DFT results

Task: estimate the vdW-DF2 result for a (10-10) slab of KCoCl3 (space group P6_3/mmc, No. 194) (17.7 Å thick layer).
Answer: average DOS within approximately ±0.2 eV of the Fermi level 0.825 states/eV per atom, spin polarization around the Fermi energy -98.77 % and maximum spin magnetic moment on a single atom 2.479 μ_B

Q: What does GGA-PBEsol give for a (110) slab of Y2PdAg (space group P4/mmm, No. 123) (5.0 Å thick layer)?
A: The average DOS within approximately ±0.2 eV of the Fermi level is 0.977 states/eV per atom.

Q: What does PBEsol+SOC give for a (100) slab of U2Ni2In (space group P4/mbm, No. 127) (11.2 Å thick layer) (remark: doubtful)?
A: The average DOS within approximately ±0.2 eV of the Fermi level is 2.376 states/eV per atom, the maximum spin magnetic moment on a single atom is 2.149 μ_B and the largest absolute orbital contribution to an atom's magnetic moment is 2.362 μ_B.

Task: estimate the GGA-PBEsol result for a (0001) film of Rh2Co (about 13 Å thick ({111} on the underlying cubic axes), with Ag for the outermost Rh).
Answer: average DOS within approximately ±0.2 eV of the Fermi level 0.991 states/eV per atom, spin polarization around the Fermi energy -36.03 % and maximum spin magnetic moment on a single atom 1.888 μ_B

Task: estimate the GGA-PBEsol result for a (101) surface slab of Fe2Co4CGe2 (t_film ≈ 12 Å, surface ∥ parent {111}_cubic, outermost Co → Ir).
Answer: average DOS within approximately ±0.2 eV of the Fermi level 0.881 states/eV per atom, spin polarization around the Fermi energy -12.96 % and maximum spin magnetic moment on a single atom 2.119 μ_B

Task: estimate the LDA result for a (11-20) slab of PtNi3Cu2Al4 (space group P3m1, No. 156) (8.0 Å thick layer).
Answer: average DOS within approximately ±0.2 eV of the Fermi level 0.514 states/eV per atom

Task: estimate the LDA result for a (110) slab of Sr3CaZn2 (space group P4mm, No. 99) (8.1 Å thick layer) (remark: doubtful).
Answer: average DOS within approximately ±0.2 eV of the Fermi level 0.837 states/eV per atom

Task: estimate the HSE06 result for AgCuIn2Bi2 (space group F222, No. 22).
Answer: average DOS within approximately ±0.2 eV of the Fermi level 0.344 states/eV per atom

Q: What does r²SCAN+SOC give for a (100) slab of Au2Ag (space group Pnma, No. 62) (5.8 Å thick layer)?
A: The average DOS within approximately ±0.2 eV of the Fermi level is 0.297 states/eV per atom.

Task: estimate the LDA result for a (110) slab of Rh4Pt5Zn (space group P4/mmm, No. 123) (7.7 Å thick layer).
Answer: average DOS within approximately ±0.2 eV of the Fermi level 1.592 states/eV per atom

Q: What does LDA give for a (110) slab of MoFe2Pt3 (space group P4/mmm, No. 123) (7.6 Å thick layer)?
A: The average DOS within approximately ±0.2 eV of the Fermi level is 1.040 states/eV per atom, the spin polarization around the Fermi energy is -26.92 % and the maximum spin magnetic moment on a single atom is 3.098 μ_B.

Q: What does MS0 give for a (100) slab of Mg3Zn2 (space group Immm, No. 71) (8.8 Å thick layer) (remark: doubtful)?
A: The average DOS within approximately ±0.2 eV of the Fermi level is 0.446 states/eV per atom.

Task: estimate the r²SCAN result for a (010) slab of Y4CuIn (space group P2_1/m, No. 11) (13.9 Å thick layer).
Answer: average DOS within approximately ±0.2 eV of the Fermi level 1.046 states/eV per atom

Task: estimate the r²SCAN+D3(BJ) result for a (010) slab of Ta2Mo2C3 (space group C2/m, No. 12) (7.7 Å thick layer).
Answer: average DOS within approximately ±0.2 eV of the Fermi level 0.481 states/eV per atom

Task: estimate the vdW-DF3-opt2 result for In3SnBi (space group P21/m) (remark: doubtful).
Answer: average DOS within approximately ±0.2 eV of the Fermi level 0.337 states/eV per atom

Task: estimate the r²SCAN result for a (001) slab of VGe (space group P2_13, No. 198) (7.2 Å thick layer).
Answer: average DOS within approximately ±0.2 eV of the Fermi level 0.692 states/eV per atom

Q: What does r²SCAN+SOC give for a (010) slab of Sc4HfN5 (space group Immm, No. 71) (6.7 Å thick layer)?
A: The average DOS within approximately ±0.2 eV of the Fermi level is 0.170 states/eV per atom.

Q: What does GGA-PBEsol give for a (110) surface slab of Au3Sn2Sb (ca. 13 Å thick, in the ordered crystal's own setting) (remark: doubtful)?
A: The average DOS within approximately ±0.2 eV of the Fermi level is 0.425 states/eV per atom.

Task: estimate the HSE06 result for the (10-10) surface of Mo2PtC (space group P-3m1) (5.0 Å film) (remark: doubtful).
Answer: average DOS within approximately ±0.2 eV of the Fermi level 0.501 states/eV per atom

Q: What does GGA-PBEsol give for the (010) surface of Mn4GaAl5 (space group C2/m) (7.9 Å film)?
A: The average DOS within approximately ±0.2 eV of the Fermi level is 0.703 states/eV per atom, the spin polarization around the Fermi energy is -26.99 % and the maximum spin magnetic moment on a single atom is 2.891 μ_B.

Q: What does r²SCAN+SOC give for Y2Pt6Al (space group C2/m)?
A: The average DOS within approximately ±0.2 eV of the Fermi level is 0.427 states/eV per atom.

Q: What does r²SCAN+SOC give for LaZn2In (space group Pmma, No. 51)?
A: The average DOS within approximately ±0.2 eV of the Fermi level is 0.365 states/eV per atom.

Q: What does TM give for the (100) surface of Mo2As3 (space group P21/m) (12.0 Å film)?
A: The average DOS within approximately ±0.2 eV of the Fermi level is 0.388 states/eV per atom.

Task: estimate the BLYP result for a (110) slab of Si2C (space group I4_1/amd, No. 141) (6.9 Å thick layer).
Answer: average DOS within approximately ±0.2 eV of the Fermi level 0.200 states/eV per atom

Task: estimate the HSE06 result for a (110) surface slab of Ti3TaNb (thickness ≈ 10 Å, indices referred to the ordered cell, Hf substituted for the outermost Nb).
Answer: average DOS within approximately ±0.2 eV of the Fermi level 1.018 states/eV per atom

Task: estimate the BLYP result for a (100) slab of CaCu2Zn2 (space group I4/mmm, No. 139) (4.1 Å thick layer).
Answer: average DOS within approximately ±0.2 eV of the Fermi level 0.395 states/eV per atom

Q: What does GGA-PBEsol give for the (10-10) surface of Sc3CoGa3Sn2 (space group P-62m) (6.0 Å film)?
A: The average DOS within approximately ±0.2 eV of the Fermi level is 0.703 states/eV per atom.

Task: estimate the optB88-vdW result for a (11-20) surface slab of PdAgSn2 (film thickness ~10 Å).
Answer: average DOS within approximately ±0.2 eV of the Fermi level 0.435 states/eV per atom

Task: estimate the HSE06 result for a (100) film of Pd7In (about 8 Å thick, with Cd for the outermost In).
Answer: average DOS within approximately ±0.2 eV of the Fermi level 0.719 states/eV per atom

Q: What does TASK give for Hf2NbWC4 (space group C2/m, No. 12)?
A: The average DOS within approximately ±0.2 eV of the Fermi level is 0.294 states/eV per atom.

Q: What does LDA give for a (11-20) slab of VMo2CrN4 (space group P-6m2, No. 187) (6.9 Å thick layer)?
A: The average DOS within approximately ±0.2 eV of the Fermi level is 0.687 states/eV per atom.

Task: estimate the r²SCAN+SOC result for a (10-11) slab of Mo2Al (space group P-3m1, No. 164) (6.6 Å thick layer).
Answer: average DOS within approximately ±0.2 eV of the Fermi level 0.554 states/eV per atom